First-principles data

Calculations on the (010) MoGeSi surface in No. 43 (4.4 Å film) with r²SCAN yield a workfunction of 4.3 eV.
Calculations on the (100) CoFe surface in No. 65 (4.2 Å film) with GGA-PBEsol yield a workfunction of 4.1 eV.
Calculations on the (001) surface of molybdenum (Mo) (9.5 Å film) with GGA-PBEsol yield a workfunction of 3.9 eV. As measured, the (001) surface of Mo (Im-3m) has a work function of 4.5 eV (single crystal, (001) face, thermionic emission).
Calculations on the (110) ScAuGe surface in No. 216 (6.7 Å film) with HSE yield a workfunction of 4.3 eV.
With GGA-PBEsol, we obtain for the (010) ordered Zr0.5Ti0.5C surface in No. 59 (7.2 Å film) a workfunction of 3.9 eV.
With r²SCAN, we obtain for the (0001) surface of CrSi2 in P6422 (10.5 Å film) a workfunction of 4.2 eV. In experiments on CrSi2 (P6222), the work function is 3.78 eV.
Calculations on the (001) surface of K2PdF4 in I4/mmm (19.2 Å film) with GGA-PBEsol yield a workfunction of 3.0 eV.
With r²SCAN, we obtain for a (001) film of AuGa (about 9 Å thick) a workfunction of 4.3 eV.
With GGA-PBE, we obtain for a neutral S vacancy (next to 2 Hf and 1 Zr) in a sheet of Hf2ZrS3Se3 (27-atom cell) a workfunction of 4.9 eV.
With r²SCAN, we obtain for the (100) NiZnAl4 surface in No. 97 (6.0 Å film) a workfunction of 4.4 eV.
Calculations on a (001) film of titanium carbide (TiC) (about 13 Å thick, with Nb for the outermost Ti) with GGA-PBEsol yield a workfunction of 3.6 eV.
With GGA-PBE, we obtain for the (11-20) NiCuIn surface in No. 156 (6.3 Å film) a workfunction of 4.4 eV.
With RPBE, we obtain for a (101) film of NiCu (about 8 Å thick ({111} on the underlying cubic axes), with Ru for the outermost Cu) a workfunction of 5.2 eV.
Calculations on the (11-20) PbSi3C4 surface in No. 156 (4.8 Å film) with GGA-PBEsol yield a workfunction of 4.7 eV.
With GGA-PBEsol, we obtain for the (001) ZrTi2N3 surface in No. 71 (18.6 Å film) a workfunction of 3.2 eV.
Calculations on a selenium dopant on an arsenic site (Se_{As}) in a sheet of Zn2AsBr (1 in 9) with GGA-PBE (remark: doubtful) yield a workfunction of 3.4 eV.